Computed values

orthorhombic TaNbO5 (space group Pmn21, orthorhombic), +3% biaxial strain parallel to (001) | LDA | directional harmonic mean hole mass ⟨1/m_h*⟩⁻¹: 2.148 mₑ | energy relative to the unstrained structure: 22.07 meV per atom | average in-plane normal stress (+ tensile, − compressive): 8.299 GPa
TaNb2BiO10 (space group Amm2), on the lattice of TaNb2VO10 | r2SCAN (remark: doubtful) | directional harmonic mean hole mass ⟨1/m_h*⟩⁻¹: 1.695 mₑ
Cd2Zn3S4Se (space group R3m), at 0.5 GPa | WC | directional harmonic mean hole mass ⟨1/m_h*⟩⁻¹: 0.322 mₑ
tetragonal Pb2AlTaO6 (space group P4/mmm, tetragonal) | PBE | directional harmonic mean hole mass ⟨1/m_h*⟩⁻¹: 0.504 mₑ
SnSi11 (space group Cm), -0.75% uniaxial strain along [001] | LDA | directional harmonic mean hole mass ⟨1/m_h*⟩⁻¹: 0.210 mₑ
rhombohedral GeSi7 (space group R3m, rhombohedral), +2% biaxial strain parallel to (0001) | GFN1-xTB (tight binding) | directional harmonic mean hole mass ⟨1/m_h*⟩⁻¹: 0.309 mₑ | energy relative to the unstrained structure: 9.340 meV per atom | average in-plane normal stress (+ tensile, − compressive): 3.217 GPa
trigonal YSc2Ga3N6 (space group P3m1, trigonal) | PBEsol | directional harmonic mean hole mass ⟨1/m_h*⟩⁻¹: 0.617 mₑ
tetragonal Pb2ZrSnO6 (space group P4mm, tetragonal) | PBE (remark: doubtful) | directional harmonic mean hole mass ⟨1/m_h*⟩⁻¹: 1.211 mₑ
rhombohedral ScCu3Se3 (space group R-3, rhombohedral), +1.5% biaxial strain parallel to (0001) | vdW-DF-cx | directional harmonic mean hole mass ⟨1/m_h*⟩⁻¹: 0.326 mₑ | energy relative to the unstrained structure: 3.075 meV per atom | average in-plane normal stress (+ tensile, − compressive): 1.729 GPa
rutile SnO2 (space group P42/mnm), +1.5% biaxial strain in the (110) plane, other dimensions held | PBEsol | directional harmonic mean hole mass ⟨1/m_h*⟩⁻¹: 1.429 mₑ | energy relative to the unstrained structure: 8.221 meV per atom | average in-plane normal stress (+ tensile, − compressive): 7.372 GPa
tetragonal CsPbBr2Cl (space group P4/mmm, tetragonal), +1.6% biaxial strain parallel to (100), zero out-of-plane strain | WC | directional harmonic mean hole mass ⟨1/m_h*⟩⁻¹: 0.166 mₑ | energy relative to the unstrained structure: 3.868 meV per atom | average in-plane normal stress (+ tensile, − compressive): 0.937 GPa
Rb2KInF6 (space group Fm-3m) | mBJ | directional harmonic mean hole mass ⟨1/m_h*⟩⁻¹: 3.000 mₑ
tetragonal hafnium zirconate (HfZrO4) (space group P-4m2, tetragonal), +3% strain along [001], no Poisson relaxation | PBEsol | directional harmonic mean hole mass ⟨1/m_h*⟩⁻¹: 1.249 mₑ | energy relative to the unstrained structure: 8.409 meV per atom | uniaxial stress σ (positive in tension): 7.963 GPa
InGaSe2 (space group P63mc) | LDA (remark: doubtful: the gap is so narrow that the bands may be inverted) | directional harmonic mean hole mass ⟨1/m_h*⟩⁻¹: 0.086 mₑ
trigonal LuBiGa2O6 (space group P-3m1, trigonal) | PBEsol | directional harmonic mean hole mass ⟨1/m_h*⟩⁻¹: 1.469 mₑ
orthorhombic AuAlSe2 (space group Pmn21, orthorhombic), -1.2% uniaxial deformation along [100] | LDA (remark: doubtful: the gap is so narrow that the bands may be inverted) | directional harmonic mean hole mass ⟨1/m_h*⟩⁻¹: 0.200 mₑ
Na6LiAgS4 (space group C2/m) | PBEsol (remark: doubtful) | directional harmonic mean hole mass ⟨1/m_h*⟩⁻¹: 1.691 mₑ
orthorhombic InGaAlP3 (space group Imm2, orthorhombic), +2% biaxial strain parallel to (001) | PBEsol | directional harmonic mean hole mass ⟨1/m_h*⟩⁻¹: 0.237 mₑ | energy relative to the unstrained structure: 5.922 meV per atom | average in-plane normal stress (+ tensile, − compressive): 2.166 GPa
half-Heusler HfNiPb | PBEsol (remark: doubtful: the gap is so narrow that the bands may be inverted) | directional harmonic mean hole mass ⟨1/m_h*⟩⁻¹: 0.461 mₑ
rock-salt aluminium nitride, pressurized to 6 GPa | PW91 | directional harmonic mean hole mass ⟨1/m_h*⟩⁻¹: 0.584 mₑ
Mg3Zn5O8 (space group Pm), +2% uniaxial strain along [001] | r2SCAN | directional harmonic mean hole mass ⟨1/m_h*⟩⁻¹: 0.948 mₑ | energy relative to the unstrained structure: 1.824 meV per atom | uniaxial stress σ (positive in tension): 2.470 GPa
B-tantalum(V) oxide, pressurized to 2 GPa | r²SCAN+rVV10 | directional harmonic mean hole mass ⟨1/m_h*⟩⁻¹: 4.252 mₑ
rhombohedral PbSnI6 (space group R3, rhombohedral), -2.4% strain along [11-20], no Poisson relaxation | rev-vdW-DF2 | directional harmonic mean hole mass ⟨1/m_h*⟩⁻¹: 0.873 mₑ | energy relative to the unstrained structure: 1.621 meV per atom | uniaxial stress σ (positive in tension): -0.526 GPa
Pb3HgSe4 (space group R-3m) | r2SCAN | directional harmonic mean hole mass ⟨1/m_h*⟩⁻¹: 0.486 mₑ